Simulation summary

Task: estimate the DFT (r2SCAN) result for a vacancy–La defect pair (VO–LaHf) in HfZrO4 (space group Pc) (+1 charge state, polar o-phase, Hf and Zr ordered on alternate (001) planes, O site with O–Hf = 2.04–2.13 Å (×2) and O–Zr = 2.17 Å (×1)) (remark: such values missed their lab check, which had only other elements).
Answer: initial-state Zr 3d binding-energy shift from the perfect crystal (one atom 3.1 Å from the defect's centre) 0.13 eV, initial-state Zr 3d binding-energy shift from the perfect crystal (one atom 3.9 Å from the defect's centre) 0.31 eV and initial-state Zr 3d binding-energy shift from the perfect crystal (one atom 5.3 Å from the defect's centre) 0.43 eV